Calculated properties

crystal; symmetry; case; theory; remark; electron affinity χ [eV]
SrMn2F6; C2/m; (0 1 0)-oriented surface, 8.1 Å thick film; PBEsol; not the ground state; 2.4
La2CoMnO6; P21/c; (0 1 0)-oriented surface, 8.1 Å thick film; r2SCAN; -; 4.5
Cu2MnSiS4; I-42m; (1 0 0)-oriented surface, 10.6 Å thick film; HSE06; -; 5.6
RuPS; P21/c; (100) surface, 5.3 Å film; LDA; -; 5.1
Mg2HgS3; Fdd2; (0 1 0)-oriented surface, 12.1 Å thick film; PBEsol; -; 4.3
MgZn2S2Te; Imm2; (1 0 0)-oriented surface, 6.0 Å thick film; PBEsol; -; 3.6
CoSI; C2/m; sheet, 2 layers; SCAN+rVV10; -; 4.5
thortveitite-type Mn2As2O7; -; (1 1 0)-oriented surface, 15.7 Å thick film; HLE17; not the ground state; 5.6
Cd2Mn3O8; C2/m; (110) surface, 5.0 Å film; r2SCAN; not the ground state; 4.7
Cu2Ge3O8; C2/m; (1 0 0)-oriented surface, 4.8 Å thick film; r2SCAN+D3(BJ); not the ground state; 5.9
MgCu2GeSe4; I-42m; (1 0 0)-oriented surface, 8.6 Å thick film; BEEF-vdW; -; 4.8
Sn3GeSi2; Cm; (0 1 0)-oriented surface, H-capped slab of thickness 6.4 Å; LDA; -; 3.4